DFT results

We ran LAK on r²SCAN geometries on an O atom (bonded to 2 In and 1 Ga; 2.93 Å from the defect) at interstitial H (charge +1; as a hydroxyl; nearest metals In at 2.6 Å, In at 2.6 Å, Ga at 2.8 Å, Zn at 3.1 Å and In at 3.1 Å) in amorphous InGaZnO4 of low density (5.53 g/cm³) (remark: such values missed their lab check; a learned potential made the glass; includes a lasting rearrangement of the glass) and found that its electric quadrupole coupling constant C_Q of the O-17 nucleus is 4.48 MHz.